* Co2NiSi3P6 [C2], -1.2% equibiaxial strain in (010): SevenNet-0 (machine-learned potential) (remark: doubtful: it relaxed to a cell whose proportions differ from the given one's by over 8%) minimum optical phonon frequency ω_min at the Γ point (imaginary modes negative) -40.27 1/cm
* SrO2 [Immm], at p = 7.5 GPa: GGA-PBEsol minimum optical phonon frequency ω_min at the Γ point (imaginary modes negative) 205.0 1/cm
* Pt7Cu [Fm-3m]: EAM (force field) minimum optical phonon frequency ω_min at the Γ point (imaginary modes negative) 71.13 1/cm
* CsKBi2O4 [C2]: r²SCAN minimum optical phonon frequency ω_min at the Γ point (imaginary modes negative) 33.74 1/cm, mean high-frequency relative permittivity 3.672, long-wavelength index of refraction (isotropic average) 1.916
* PdNi2InSb [P3m1]: r²SCAN minimum optical phonon frequency ω_min at the Γ point (imaginary modes negative) 87.06 1/cm
* Ag2ZnSiO4 [Pc]: HSE minimum optical phonon frequency ω_min at the Γ point (imaginary modes negative) 45.82 1/cm
* HfSiO4 [P6_3mc]: GGA-PBEsol minimum optical phonon frequency ω_min at the Γ point (imaginary modes negative) 17.45 1/cm
* Mg4HgZnTe6 [P3m1]: HSE minimum optical phonon frequency ω_min at the Γ point (imaginary modes negative) 19.10 1/cm
* BiGaO3 [Pcca]: r²SCAN minimum optical phonon frequency ω_min at the Γ point (imaginary modes negative) 19.86 1/cm, mean high-frequency relative permittivity 4.772, long-wavelength index of refraction (isotropic average) 2.184
* Ba3La4S9 [R3]: r²SCAN minimum optical phonon frequency ω_min at the Γ point (imaginary modes negative) 56.31 1/cm, mean high-frequency relative permittivity 4.830, long-wavelength index of refraction (isotropic average) 2.198, extraordinary minus ordinary refractive index 0.060
* Cs3AuI2 [I4/mmm]: PBEsol+D3 minimum optical phonon frequency ω_min at the Γ point (imaginary modes negative) 14.23 1/cm
* CoNiAl2 [P4/mmm], in the CoNiZn2 lattice: SevenNet-0 (machine-learned potential) (remark: doubtful: it relaxed to a cell whose proportions differ from the given one's by over 8%) minimum optical phonon frequency ω_min at the Γ point (imaginary modes negative) 79.15 1/cm
* CoPt [P4/nmm], on the lattice of RuPt: GGA-PBEsol minimum optical phonon frequency ω_min at the Γ point (imaginary modes negative) 63.31 1/cm
* B3AlN3As [Amm2], at p = 1.5 GPa: SevenNet-l3i5 (machine-learned potential) minimum optical phonon frequency ω_min at the Γ point (imaginary modes negative) -289.4 1/cm
* Ag3Sb [Pmmn], +2.25% biaxial (010) strain at constant perpendicular cell length: r²SCAN minimum optical phonon frequency ω_min at the Γ point (imaginary modes negative) 38.54 1/cm
* CdZn3S3Te [Cm], +3% [100] uniaxial strain: r²SCAN minimum optical phonon frequency ω_min at the Γ point (imaginary modes negative) 33.48 1/cm
* Al4N3P [P-43m], +0.75% equibiaxial strain in (001): GGA-PBEsol minimum optical phonon frequency ω_min at the Γ point (imaginary modes negative) 234.2 1/cm, average lattice thermal conductivity at 300 K 59.88 W/(m·K), phonon thermal conductivity κ_ph in the plane normal to c at 300 K 60.47 W/(m·K), c-axis lattice thermal conductivity at 300 K 58.70 W/(m·K), average lattice thermal conductivity of the isotopically pure crystal at 300 K 59.89 W/(m·K)
* BaAl2Ge2O8 [P-3]: rigid-ion Morse (force field) minimum optical phonon frequency ω_min at the Γ point (imaginary modes negative) 91.23 1/cm
* Nb2Ni [I4/mcm], +1.6% equibiaxial strain in (100): r²SCAN minimum optical phonon frequency ω_min at the Γ point (imaginary modes negative) 93.01 1/cm
* CSi3 [C2/m]: r²SCAN minimum optical phonon frequency ω_min at the Γ point (imaginary modes negative) 122.2 1/cm
* YZrSb2 [R-3m]: PET-OMAD-S (machine-learned potential) minimum optical phonon frequency ω_min at the Γ point (imaginary modes negative) 131.3 1/cm
* LaY2TiO [P4/mmm]: GGA-PBEsol minimum optical phonon frequency ω_min at the Γ point (imaginary modes negative) 100.4 1/cm
* Cd2Hg2ZnS5 [Cm]: PET-MAD-S 1.6 (machine-learned potential) minimum optical phonon frequency ω_min at the Γ point (imaginary modes negative) 21.00 1/cm
* LiO [P4_2/mnm], -0.8% [100] uniaxial strain: BLYP minimum optical phonon frequency ω_min at the Γ point (imaginary modes negative) 136.6 1/cm